First-principles data

| Formula | Case | Method | Remark | Result |
|---|---|---|---|---|
| InGaZnO<sub>4</sub> in the amorphous phase | O atom (neighbours Ga at 2.03 Å (which has 5 O), Ga at 2.07 Å (5 O), In at 2.08 Å (5 O), In at 2.20 Å (6 O); 2.53 Å from the defect) at an O vacancy holding two H (charge +1; as two H on metals; the missing O was bonded to 3 In and 1 Zn; nearest metals Zn at 1.7 Å, In at 2.3 Å, In at 2.3 Å, In at 2.5 Å and Zn at 3.0 Å) | DFT (r2SCAN) | a learned potential made the glass; the structure isn't a minimum in HSE06; this form is never the stable one in HSE06 | N<sub>s</sub>↑ − N<sub>s</sub>↓ in the atom's PAW sphere 0.002 electrons; p component of the local spin magnetization in the PAW sphere 0.054 electrons |
| amorphous In-Ga oxide (In:Ga = 1:1) | In atom (neighbours O at 2.08, 2.10, 2.13 and 2.33 Å; nearest metal Ga at 3.05 Å; 1.89 Å from the defect) with the most spin in its sphere at an O vacancy (charge +1; the missing O was bonded to 1 In and 2 Ga; nearest metals Ga at 1.7 Å, In at 1.9 Å, Ga at 2.6 Å, Ga at 3.3 Å and In at 3.4 Å) | HSE06 on r2SCAN geometries | a learned potential made the glass; this form is never the stable one in HSE06 | N<sub>s</sub>↑ − N<sub>s</sub>↓ in the atom's PAW sphere 0.079 electrons; p component of the local spin magnetization in the PAW sphere 0.084 electrons; d-orbital spin population in the atom's PAW sphere 0.010 electrons |
| a-GaZnO (Ga:Zn = 5:1) | O atom (neighbours Ga at 1.83 Å (which has 4 O), Ga at 1.97 Å (5 O), Zn at 2.00 Å (3 O); 3.5 Å from the defect) at an O vacancy holding one H (charge 0; as H on metal; the missing O was bonded to 3 Ga; nearest metals Ga at 1.8 Å, Ga at 1.9 Å, Ga at 2.8 Å, Ga at 2.9 Å and Zn at 3.4 Å) | HSE06 on r2SCAN geometries | a learned potential made the glass; the structure isn't a minimum in HSE06; this form is never the stable one in HSE06 | N<sub>s</sub>↑ − N<sub>s</sub>↓ in the atom's PAW sphere 0.003 electrons; p component of the local spin magnetization in the PAW sphere 0.026 electrons |
| a-InZnO (In:Zn = 1:3) | O atom (neighbours Zn at 1.90 Å (which has 3 O), Zn at 1.93 Å (4 O), Zn at 2.01 Å (4 O), In at 2.16 Å (6 O); 3.43 Å from the defect) at an O vacancy (charge +1; the missing O was bonded to 1 In and 3 Zn; nearest metals Zn at 2.0 Å, Zn at 2.2 Å, In at 2.4 Å, Zn at 2.8 Å and Zn at 3.4 Å) | LAK on r2SCAN geometries | a learned potential made the glass; it may ionize in a larger cell; this form is never the stable one in HSE06 | N<sub>s</sub>↑ − N<sub>s</sub>↓ in the atom's PAW sphere 0.005 electrons; p component of the local spin magnetization in the PAW sphere 0.051 electrons |
| amorphous Ga-Zn oxide (Ga:Zn = 1:5) | O atom (neighbours Zn at 1.90 Å (which has 4 O), Zn at 1.94 Å (5 O), Zn at 1.97 Å (4 O); 2.48 Å from the defect) at interstitial H (charge 0; as H on metal; nearest metals Zn at 1.7 Å, Zn at 1.8 Å, Zn at 2.4 Å, Zn at 2.7 Å and Zn at 3.4 Å) | DFT (r2SCAN) | a learned potential made the glass; the structure isn't a minimum in HSE06; this form is never the stable one in HSE06 | N<sub>s</sub>↑ − N<sub>s</sub>↓ in the atom's PAW sphere 0.004 electrons; p component of the local spin magnetization in the PAW sphere 0.143 electrons |
| amorphous Ga-Zn oxide (Ga:Zn = 1:1) | H atom (neighbours Ga at 1.70 Å (which has 3 O), Ga at 1.73 Å (3 O); nearest O at 2.66 and 2.69 Å) at an O vacancy holding one H (charge 0; as H on metal; the missing O was bonded to 2 Ga and 1 Zn; nearest metals Ga at 1.8 Å, Ga at 2.0 Å, Zn at 2.4 Å, Ga at 3.6 Å and Ga at 3.7 Å) | LAK on r2SCAN geometries | a learned potential made the glass; this form is never the stable one in HSE06 | N<sub>s</sub>↑ − N<sub>s</sub>↓ in the atom's PAW sphere 0.018 electrons |
| amorphous In-Ga-Zn oxide (In:Ga:Zn = 5:1:6) | In atom (neighbours O at 2.05, 2.08, 2.12, 2.25 and 2.47 Å; nearest metal Zn at 2.94 Å; 6.4 Å from the defect) at an O vacancy holding one H (charge 0; as H on metal; the missing O was bonded to 3 In and 1 Zn; nearest metals Zn at 1.9 Å, In at 2.5 Å, Zn at 2.6 Å, In at 2.6 Å and In at 2.8 Å) | LAK on r2SCAN geometries | a learned potential made the glass; the structure isn't a minimum in HSE06; it may ionize in a larger cell; this form is never the stable one in HSE06 | N<sub>s</sub>↑ − N<sub>s</sub>↓ in the atom's PAW sphere 0.004 electrons; p component of the local spin magnetization in the PAW sphere -0.001 electrons; d-orbital spin population in the atom's PAW sphere 0.000 electrons |
| amorphous oxide with a metal composition of In:Ga:Zn = 2:3:1 | O atom (neighbours Ga at 1.84 Å (which has 3 O), In at 2.09 Å (5 O), In at 2.15 Å (6 O); 3.53 Å from the defect) at an O vacancy holding one H (charge 0; as H on metal; the missing O was bonded to 1 In and 2 Ga; nearest metals Ga at 1.9 Å, In at 1.9 Å, Ga at 2.1 Å, Ga at 3.1 Å and Ga at 3.6 Å) | LAK on r2SCAN geometries | a learned potential made the glass; this form is never the stable one in HSE06 | N<sub>s</sub>↑ − N<sub>s</sub>↓ in the atom's PAW sphere 0.005 electrons; p component of the local spin magnetization in the PAW sphere 0.060 electrons |